Calculated properties

| Formula | Case | Theory | IE of occupied level 7, numbered from the top with degenerate levels merged [eV] | IE of occupied level 8, numbered from the top with degenerate levels merged [eV] | IE of occupied level 9, numbered from the top with degenerate levels merged [eV] | IE of occupied level 10, numbered from the top with degenerate levels merged [eV] |
|---|---|---|---|---|---|---|
| gaseous GeCl3(NCO) | name: trichloro(isocyanato)germane | G0W0@ωB97X-D3(BJ)//ωB97X-D3(BJ) | 16.5 | 16.7 | 16.8 | 18.1 |